* AlN(0001) with OH (θ = 3/4) and H₂O (θ = 1/4) coadsorbed on separate top-layer Al atoms, Cl atom (bonded to Hf; accepting 3 H bonds from O; one of 4 alike) of intact adsorbed HfCl4, areal coverage of 1.00 per square nanometer: r2SCAN+rVV10 (remark: the slab has an unscreened polarization field; the surface is metastable, as it has a lower form; at best metastable, as a reacted form is lower; a bond of the surface opens) d_Cl-Hf 2.65 Å, minimum H-to-acceptor distance in H-bonds accepted from oxygen donors 2.10 Å, height along the surface normal, measured from the adsorbate-free slab's topmost heavy atom 2.3 Å
* α-cristobalite SiO₂(101) surface with 4.9 single silanol groups per nm², Cl atom (in C2H5Cl2HfO2; bonded to Hf; one of 2 alike) of the adsorbed product of the step O-HfCl3* + glycol → O-HfCl2(OCH2CH2OH)* + HCl (earlier: HfCl4 binds at O-H and loses Cl as HCl), areal coverage of 0.61 per square nanometer: r2SCAN+rVV10 (remark: the product may have lower forms) d_Cl-Hf 2.36 Å, height along the surface normal, measured from the adsorbate-free slab's topmost heavy atom 3.0 Å
* bare (110) face of GaAs, Cl atom (bonded to Hf; one of 2 alike) of intact adsorbed HfCl4, areal coverage of 0.74 per square nanometer: r2SCAN+rVV10 d_Cl-Hf 2.31 Å, height along the surface normal, measured from the adsorbate-free slab's topmost heavy atom 3.5 Å
* bare Mo(110) surface, Cl atom (bonded to Hf, and to 2 Mo of the surface) of intact adsorbed HfCl4, areal coverage of 0.89 per square nanometer: r2SCAN+rVV10 d_Cl-Hf 2.69 Å, shortest Cl–Mo bond length to the surface 2.57 Å, length of the longest bond from chlorine to surface molybdenum 2.72 Å, height along the surface normal, measured from the adsorbate-free slab's topmost heavy atom 2.2 Å
* bare (-111) surface of monoclinic ZrO₂, Cl atom (bonded to Hf) of intact adsorbed HfCl4, areal coverage of 0.75 per square nanometer: r2SCAN+rVV10 (remark: partly dissociated, with a bond stretched by over 18%) d_Cl-Hf 2.34 Å, height along the surface normal, measured from the adsorbate-free slab's topmost heavy atom 3.5 Å
* clean (101) face of TiO₂ in the anatase structure, Cl atom (in Cl3Hf; bonded to Hf) of the adsorbed product of the step HfCl4 → HfCl3* + Cl*, areal coverage of 0.86 per square nanometer: r2SCAN+rVV10 (remark: the product may have lower forms) d_Cl-Hf 2.34 Å, height along the surface normal, measured from the adsorbate-free slab's topmost heavy atom 2.9 Å
* zinc-blende ZnS(110), with one H2S for each top Zn, a third of them split into SH and H, Cl atom (in Cl3Hf; bonded to Hf; one of 3 alike) of the adsorbed product of the step S-H* + HfCl4 → S-HfCl3* + HCl, areal coverage of 0.82 per square nanometer: r2SCAN+rVV10 (remark: the surface is metastable, as it has a lower form; the product may have lower forms) d_Cl-Hf 2.35 Å, height along the surface normal, measured from the adsorbate-free slab's topmost heavy atom 1.7 Å
* dimerized Si(100) (2×1) fully covered by OH/H pairs, one per dimer, with the OH groups in line along one side of the row, Cl atom (bonded to Hf; one of 4 alike) of intact adsorbed HfCl4, areal coverage of 0.85 per square nanometer: r2SCAN+rVV10 d_Cl-Hf 2.37 Å, height along the surface normal, measured from the adsorbate-free slab's topmost heavy atom 1.3 Å